Calculated properties

GaP (thickness 0.8 um, dopant conc. 1E+15 cm-3) / VASP (PBE) / breakdown voltage (BV) 34.0 V / electron ionization threshold E_th 2.74 eV
AlAs (thickness 1 um, dopant conc. 1E+15 cm-3) / VASP (PBE) / breakdown voltage (BV) 42.0 V / electron ionization threshold E_th 2.98 eV / electron drift velocity at breakdown 0.713 10⁷ cm/s